First-principles data

PdAu₂Te₄ (space group No. 74) by r2SCAN+rVV10 -> unscreened plasma energy of free electrons 2.46 eV, least unscreened plasma energy over polarisations 2.24 eV, lowest plasmon 15.97 eV, plasmonic quality −ε1/ε2 at 633 nm 0.21, sunlight absorbed by an opaque piece 44 %, daylight through a 10 nm film 31 %
Cu₇Ag₃ (space group No. 123) by r²SCAN -> unscreened plasma energy of free electrons 8.64 eV, least unscreened plasma energy over polarisations 8.15 eV, plasmonic quality −ε1/ε2 at 633 nm 2.2, sunlight absorbed by an opaque piece 17 %, daylight through a 10 nm film 43 %, width of hyperbolic range 0.00 eV
Mg₄Rh₃Pd (space group No. 139) by r²SCAN -> unscreened plasma energy of free electrons 5.94 eV, least unscreened plasma energy over polarisations 5.76 eV, lowest plasmon 15.08 eV, plasmonic quality −ε1/ε2 at 633 nm 0.47, sunlight absorbed by an opaque piece 34 %, daylight through a 10 nm film 31 %
AgPb₂IBr₄ (space group No. 12) by r2SCAN shifted to the HSE06 gap+SOC -> refractive index at long wavelengths 2.53, electronic permittivity 6.39, refractive index at 589 nm 2.81, birefringence at long wavelengths 0.238, birefringence at 589 nm 0.342, onset of direct absorption at 1 per μm 2.59 eV
Cs2EuI2Cl2 (space group I4/mmm) by r2SCAN+rVV10 -> volume 42.4 Å³/atom
SrTi(PO4)2 (space group C2/m) by r²SCAN -> electron effective mass 3.30 m_e
Ba3Ge2Si2 (space group C2/m) by r²SCAN -> colour CIELAB (L*) 67, colour CIELAB (a*) 1, colour CIELAB (b*) 4, colour CIELAB (C*) 4
HfZr2FeCu2Al3 (space group Amm2) by r²SCAN -> field gradient Vzz (Hf) -13.2 ×10²¹ V/m², field gradient's asymmetry (Hf) 0.30, quadrupole coupling size (Hf) 1076 MHz, highest NQR line (Hf) 229 MHz, field gradient Vzz (Zr) -4.91 ×10²¹ V/m², field gradient's asymmetry (Zr) 0.05
TlLaSnBr₆ (space group No. 163) by r2SCAN+rVV10 shifted to the HSE06 gap -> onset of direct absorption at 1 per μm 4.05 eV, onset of direct absorption at 10 per μm 4.27 eV, direct absorption at 589 nm 0.00 per μm
Y₁₂Co₆Pt (space group No. 204) by r²SCAN -> formation energy -0.15 eV/atom
Tl₃Bi₂MnSe₆ (space group No. 12) by HSE -> calculated band gap 0.00 eV
Ca5Au6Ga4 (space group Cm) by r²SCAN -> resistivity times mean free path along worst axis 81.4 ×10⁻¹⁶ Ω m²
WIr₂Al₈ (space group No. 71) by r²SCAN -> bulk modulus 164 GPa
Rb3K2IO6 (space group C2/m) by HSE -> calculated band gap 3.45 eV
Y₂ZrInC (space group No. 123) by r²SCAN -> states at the Fermi level per eV per atom of its element (Y 4d) 0.43, states at the Fermi level per eV per atom of its element (Zr 4d) 1.03, states at the Fermi level per eV per atom of its element (In 5s) 0.004, states at the Fermi level per eV per atom of its element (In 5p) 0.016, states at the Fermi level per eV per atom of its element (C 2p) 0.070
CaZn₂Al₃ (space group No. 191) by r²SCAN -> states at the Fermi level per eV per atom of its element (Ca 3d) 0.40, states at the Fermi level per eV per atom of its element (Zn 3d) 0.016, states at the Fermi level per eV per atom of its element (Al 3p) 0.32
CaLa₂CoSn (space group No. 123) by r²SCAN -> resistivity times mean free path along worst axis 62.3 ×10⁻¹⁶ Ω m²
Ba₂Cu₂Te₂S (space group No. 12) by r2SCAN+rVV10 -> electrons per atom (filled shells, Te 5p) 5.2, band centre from the valence band top (filled shells, Te 5p) -2.76 eV, electrons per atom (filled shells, S 3p) 5.3, band centre from the valence band top (filled shells, S 3p) -3.15 eV
Ca₂Zn₃InAl₄ (space group No. 115) by r²SCAN -> quadrupole coupling size (In) 129 MHz, highest NQR line (In) 21.5 MHz
La₂RhZn₃Ga₄ (space group No. 115) by r²SCAN -> permittivity at 633 nm (ε1) -7.7, permittivity at 633 nm (ε2) 21
C₁₄H₁₅N₃O₄ (space group No. 2) by r2SCAN+rVV10 -> electrons per atom (filled shells, C 2p) 2.7, band centre from the valence band top (filled shells, C 2p) -5.68 eV, electrons per atom (filled shells, H 1s) 0.6, band centre from the valence band top (filled shells, H 1s) -6.71 eV, electrons per atom (filled shells, O 2p) 4.6, band centre from the valence band top (filled shells, O 2p) -4.59 eV
CeMoBO₆ (space group No. 14) by r2SCAN+U -> site moments (Ce) 0.95 μB
Tl₃NdDy₂Te₆ (space group No. 12) by r2SCAN+rVV10 -> nearest neighbours (Dy–Te) 3.08 Å, nearest neighbours (Nd–Te) 3.16 Å, nearest neighbours (Tl–Te) 3.39 Å
La4ZnC (space group C2/c) by r²SCAN -> magnetisation 0.005 T, spin polarisation at Fermi level -9 %
Rb₂LaDyS₄ (space group No. 10) by r2SCAN+rVV10 shifted to the HSE06 gap -> refractive index at 589 nm (perpendicular to the ab plane) 2.16, refractive index at 589 nm (along b) 2.28, refractive index at 589 nm (along a) 2.28
Rb₃Li₂PuF₉ (space group No. 164) by r2SCAN+U -> other spins edge below the valence band top 0.47 eV, other spins edge above the conduction band bottom 1.00 eV
CrFe2Rh3 (space group Cmmm) by r²SCAN -> calculated band gap 0.00 eV
Nb3BAs (space group Cmcm) by r²SCAN -> shear modulus 95.3 GPa, Young's modulus 246 GPa, Poisson ratio 0.29, density 7.96 g/cm³, hydrostatic bulk modulus 195 GPa, universal anisotropy index 0.74
Ce₅YN₆ (space group No. 12) by r²SCAN -> formation energy -1.73 eV/atom
IrB (space group No. 63) by r²SCAN (remark: metallic, and in good metals electrons carry most of the heat) -> electronic thermal conductivity by Wiedemann Franz at 300 K 68 W/(m K), bulk over shear modulus 2.60, longitudinal sound speed 4.71 km/s, transverse sound speed 2.37 km/s, mean sound speed 2.66 km/s, Debye temperature 351 K, minimum lattice thermal conductivity 1.0 W/(m K)
YScCo₂Ga (space group No. 44) by r²SCAN -> states at the Fermi level 0.71 per eV per atom
PaHCl2 (space group P63/mmc) by r2SCAN+rVV10 -> interband ε2 (3 eV) 0.62, interband ε2 (5 eV) 0.33